When ordered GeI1.5Br0.5 (C2/m, No. 12) is calculated with r2SCAN+rVV10, the average net Bader charge per Ge atom is 0.81 e, the average net Bader charge per I atom is -0.37 e and the average net Bader charge per Br atom is -0.51 e. When NiAu5Ga4 (C2/m, No. 12) is calculated with DFT (r2SCAN), the enthalpy of formation is -0.19 eV atom⁻¹.